First-principles data

According to harmonic transition-state theory on optB88-vdW//rev-vdW-DF2, SiH4* + I* → SiH3* + HI* on Si-terminated TaSi2(10-12) with an I precoverage of 6.5 per nm² (1.53 nm² cell) (remark: the same calculation in rev-vdW-DF2 missed its lab check on clean surfaces' barriers; the surface itself rearranges; an adsorbed state may be short-lived; the barrier may be far too high, as the path may not begin at the reactant's lowest pose; the search may have missed a lower arrangement of the layer) has a log10 of the forward rate constant in s⁻¹ (200 °C, per site at unit coverages) of -5.0, a log10 of the forward rate constant in s⁻¹ (300 °C, per site at unit coverages) of -2.3 and a log10 of the forward rate constant in s⁻¹ (400 °C, per site at unit coverages) of -0.5.